When Ge on Al's site next to a vacancy of Al in wurtzite AlN in P63mc (charge 0, spin 1, about C1 symmetry, nucleus: Al with 4 N at 1.87 to 1.89 Å, 1.87 Å from the atom with the most spin, the higher in isotropic coupling's size of 2 such) is calculated with DD-PBE0 on HSE06 geometries (remark: the isotropic part lacks core polarization), the isotropic ²⁷Al hyperfine coupling a is -14.4 MHz and the axial ²⁷Al hyperfine coupling b (A∥ = a + 2b) is 0.55 MHz.

We ran DD-PBE0 on HSE06 geometries on a substitutional Zr impurity at the Al site complexed with a substitutional Ca impurity at the Al site in alpha-Al2O3 (charge +1, spin 1/2, about C1 symmetry, nucleus: Al with 6 O at 1.85 to 1.98 Å, 1.87 Å from the atom with the most spin) (remark: the isotropic part lacks core polarization) and found that its isotropic ²⁷Al hyperfine coupling a is -12.1 MHz and its axial ²⁷Al hyperfine coupling b (A∥ = a + 2b) is 0.75 MHz.

When F at an interstitial site complexed with a substitutional Al impurity at the Zr site in baddeleyite (ZrO2) (charge -1, spin 1/2, about C1 symmetry, nucleus: Al with 5 O at 1.83 to 2.14 Å, part of the defect, 3.62 Å from the atom with the most spin) is calculated with DD-PBE0 on HSE06 geometries (remark: this charge is never the stable one; the isotropic part lacks core polarization), the isotropic ²⁷Al hyperfine coupling a is -0.21 MHz and the axial ²⁷Al hyperfine coupling b (A∥ = a + 2b) is 0.31 MHz.

We ran PBEsol on HSE06 geometries on a substitutional N impurity at the O site complexed with a substitutional Al impurity at the Y site in C-type Y2O3 (charge 0, spin 1/2, on the Y site with 6 O at a mean 2.28 Å, about C1 symmetry, nucleus: Al with 3 O at 1.84 to 1.88 Å and 1 N at 1.95 Å, part of the defect, 1.95 Å from the atom with the most spin) (remark: the isotropic part lacks core polarization) and found that its isotropic ²⁷Al hyperfine coupling a is -33.8 MHz and its axial ²⁷Al hyperfine coupling b (A∥ = a + 2b) is -0.75 MHz.